Computed values

1. AuAgS(100) surface [No. 11], slab: large: the study of adsorption in HSE06 (starting from r²SCAN's structures) HSE06 ΔE_ads(O) 2.79 eV, HSE06 ΔE_ads(S) 1.12 eV, ΔΔE_ads(O − S) from HSE06 hybrid DFT 1.662 eV